Compound	Space group	Case	Method	Remark	Result
TiNbO3N	No. 4	-	r2SCAN	-	enthalpy of formation -2.58 eV per atom
BaNi3O6	C2/m	-	r2SCAN	-	bulk modulus B0 110 GPa
Mg6As3P	P42/nmc	-	Boltzmann equation in r2SCAN+rVV10	-	fraction of the phonon thermal conductivity carried by interband tunneling at 300 K (r2SCAN BTE) 7.78 %; highest-to-lowest directional ratio of lattice thermal conductivity κl at 300 K obtained by solving the BTE with r2SCAN force constants 1.05; lowest directional κL at 300 K (r2SCAN, phonon BTE) 3.47 W/(m·K); average relative linewidth ⟨Γ/ω⟩ at 300 K from the r2SCAN phonon Boltzmann equation 1.73 %; average lattice thermal conductivity at 300 K from the Boltzmann transport equation with r2SCAN 3.53 W/(m·K)
CuZn6GaS8	No. 111	temperature: 300	Boltzmann equation in PET-MAD, on a structure that the potential relaxed and DFT didn't	-	four-phonon scattering rate normalized to the total rate for heat-carrying phonons at 300 K (BTE with MLP force constants) 19.2 %; phonon MFP at 50% of cumulative κL at 300 K from the Boltzmann transport equation with an MLIP 259.8 nm; κL along a at 300 K (MLIP, BTE) 15.87 W/(m·K); bb component of the lattice thermal conductivity tensor at 300 K (BTE with MLIP force constants) 15.87 W/(m·K); c-axis lattice thermal conductivity at 300 K from the Boltzmann transport equation with a machine-learned potential 16.19 W/(m·K)
PbNi2V2O8	No. 110	temperature: 300	r2SCAN+U	-	r2SCAN+U BTE 4ph share of heat-carrying phonon scattering at T = 300 K 7.7 %; thermal-conductivity-weighted median phonon mean free path Λ50 at 300 K (Boltzmann transport, r2SCAN with Hubbard U) 44.2 nm
HfPd2Au3	No. 12	-	r2SCAN	-	lowest principal value of ρe-ph at 300 K from the r2SCAN functional 16.99 micro-ohm cm; resistivity ratio of the least conductive to the most conductive direction at the r2SCAN level 1.45; r2SCAN electron-phonon resistivity at 77 K in the Ziman approximation 4.13 micro-ohm cm; temperature coefficient of resistivity (TCR) due to electron-phonon scattering at 300 K, calculated with r2SCAN 0.343 % per K; Drude relaxation time at 300 K (r2SCAN) 13.1 fs; Drude plasma frequency calculated with r2SCAN 4.37 eV
TlSiSe3	No. 148	-	r2SCAN+rVV10	-	enthalpy of formation -0.37 eV per atom
CuPdO3	No. 12	-	r2SCAN+U with the gap of HSE06, with independent particles	-	k (film, λ = 248 nm) 2.30; thin-film refractive index (n) at λ = 248 nm 2.46
HfReB4	No. 55	-	Meep, on r2SCAN	-	contrast of the reticle's dense line/space pattern 97.4 %; mask's best-focus shift between two pitches 5.4 nm
TiTaC2	I41/amd	-	r2SCAN	-	bulk modulus B0 303 GPa
Mg7In3Si	No. 187	-	r2SCAN	-	density ρ 3.66 g/cc; cohesive energy per atom 2.25 eV per atom; electronic density of states at the Fermi level N(EF) 0.356 per eV per atom
Co4SiP3	No. 6	-	r2SCAN	the magnetic order is undecided	magnetic moment 0.05 μB per atom